At the r2SCAN+rVV10 shifted to the HSE06 gap level, BaLaAgS$_3$ (barium lanthanum silver sulfide) [Pnma, No. 62] shows a static refractive index n(0) of 2.40, an electronic part of the relative permittivity (ε$_{el}$) of 5.78, an index of refraction at 589 nm of 2.55, a long-wavelength refractive-index anisotropy of 0.069, a birefringence at 589 nm of 0.080 and a direct optical absorption onset E$_{onset}$ at 1 μm⁻¹ of 3.17 eV. At the DFT-r2SCAN level, La$_5$CoIn$_2$ intermetallic [Pbam, No. 55] shows an enthalpy of formation of -0.4 eV per atom. At the DFT-r2SCAN level, Na$_3$MnSc$_2$S$_6$ (sodium manganese scandium sulfide) [C2/m, No. 12] shows a net magnetic moment μ of 0.3 μB per atom. At the r2SCAN+U level, Ag$_2$FeAlO$_4$ (silver iron aluminum oxide) [P-3m1, No. 164] shows a 4d orbital population per Ag atom (occupied states) of 9.7, an Ag 4d-band center vs. VBM (occupied states) of -3.36 eV, a 3d orbital population per Fe atom (occupied states) of 5.6, a Fe 3d-band center vs. VBM (occupied states) of -6.10 eV, a 3p orbital population per Al atom (occupied states) of 0.7 and an Al 3p-band center vs. VBM (occupied states) of -4.72 eV.